* cubic mercuric fluoride: PBEsol (remark: doubtful) orientationally averaged effective hole mass (harmonic average) 2.415 m_0
* zinc-blende aluminum phosphide (F-43m), +1% biaxial strain in the (001) plane: PBEsol orientationally averaged effective hole mass (harmonic average) 0.341 m_0, strain energy E$_{s}$ 1.523 meV atom⁻¹, avg. in-plane stress (+ = tension) 1.215 GPa
* zinc-blende InP (F-43m), at 2 GPa: PBEsol orientationally averaged effective hole mass (harmonic average) 0.131 m_0, isotropic shear modulus μ (Hill approximation) 32.11 GPa, Hill Young's modulus E$_{H}$ 84.45 GPa, elastic stiffness constant C$_{11}$ 103.1 GPa, elastic stiffness constant C$_{12}$ 62.48 GPa [observed: InP (F-43m) at ambient pressure: shear modulus = 33 GPa, C12 = 57.6 GPa (single crystal, 298 K); InP (zinc blende, F-43m) at ambient pressure: C11 = 102.2 GPa (300 K); InP (zincblende, F-43m) at ambient pressure: hole mass = 0.6 m_e, Young's modulus = 93.8 GPa (isotropic polycrystal average)]
* TiSi$_{3}$C$_{4}$ (P-4m2): r²SCAN orientationally averaged effective hole mass (harmonic average) 0.641 m_0
* Li$_{4}$SeS (R-3m), 1 + 1 superlattice: PBE+D3(BJ) orientationally averaged effective hole mass (harmonic average) 0.626 m_0
* antiperovskite K$_{3}$IO: LDA orientationally averaged effective hole mass (harmonic average) 1.096 m_0
* Al$_{3}$BN$_{2}$P$_{2}$ (P-4m2): r²SCAN (remark: doubtful) orientationally averaged effective hole mass (harmonic average) 0.437 m_0
* Pb$_{3}$CdTe$_{4}$ (R-3m): PBE orientationally averaged effective hole mass (harmonic average) 0.239 m_0
* rutile MgF2 (P42/mnm): PBEsol orientationally averaged effective hole mass (harmonic average) 2.949 m_0
* zinc-blende beryllium selenide, -1.5% biaxial strain in the (001) plane: PBEsol orientationally averaged effective hole mass (harmonic average) 0.348 m_0, isotropic shear modulus μ (Hill approximation) 55.54 GPa, Hill Young's modulus E$_{H}$ 137.2 GPa, strain energy E$_{s}$ 4.088 meV atom⁻¹, avg. in-plane stress (+ = tension) -2.257 GPa
* TiSiC2 (P-4m2), +2% biaxial strain in the (110) plane, other dimensions held: BLYP orientationally averaged effective hole mass (harmonic average) 1.319 m_0, strain energy E$_{s}$ 10.52 meV atom⁻¹, avg. in-plane stress (+ = tension) 6.763 GPa
* GaAl$_{2}$As$_{2}$Sb (I-4m2): PBE orientationally averaged effective hole mass (harmonic average) 0.137 m_0